DFT-PBEsol predicts that Nb2O10Sr2TiTl2 (space group I4/mmm) has a cell volume per atom of 14 A^3/atom.
DFT-HSE06 predicts that AgBeGeNaO4 (space group Pc) has a cell volume per atom of 12 A^3/atom.
r²SCAN+rVV10 predicts that BaN5Sc2Ta2 (space group R-3m) has a cell volume per atom of 12 A^3/atom.
DFT-r2SCAN gives Sc2Ti2Cu2C3 (space group P-3m1) a cell volume per atom of 13 A^3/atom.
DFT-r2SCAN predicts that MnCoC (space group P21/c) has a cell volume per atom of 10 A^3/atom.
DFT-r2SCAN gives O7Sr3Zr2 (space group I4/mmm) a cell volume per atom of 15 A^3/atom.
DFT-r2SCAN predicts that Li2GdSiN3 (space group C2/m) has a cell volume per atom of 12 A^3/atom.
r²SCAN+rVV10 gives BaCsO4Ta (space group P4/nmm) a cell volume per atom of 17 A^3/atom.
r²SCAN+rVV10 predicts that Zr5Te6 (space group P-3m1) has a cell volume per atom of 26 A^3/atom.
DFT-r2SCAN predicts that Be4Cu4NiTl (space group P4/nmm) has a cell volume per atom of 12 A^3/atom.
r²SCAN+rVV10 predicts that CdTe4Zn3 (space group P-43m) has a cell volume per atom of 30 A^3/atom.
DFT-r2SCAN predicts that BaMgN3V (space group Cmcm) has a cell volume per atom of 14 A^3/atom.